Task: estimate the DFT (PBEsol) result for the SrPbSe₂(110) surface (space group P4/mmm) (9.2 Å thick) (remark: doubtful).
Answer: surface energy 0.28 J/m2

Task: estimate the GAM result for the Sc₂TeSe(112̄0) surface (space group R3̄m) (13.8 Å thick) (remark: doubtful: it includes the strain energy of another functional's geometry).
Answer: surface energy 0.58 J/m2

Q: What does DFT (PBEsol) give for the (100) surface of CeNi2P2 (space group I4/mmm) (5.8 Å film)?
A: The surface energy is 1.76 J/m2.

Q: What does HSE06 hybrid DFT give for the Ti₂NbRu₆Al₃(101̄0) surface (space group P3̄m1) (3.7 Å thick) (remark: doubtful: it includes the strain energy of another functional's geometry)?
A: The surface energy is 2.99 J/m2.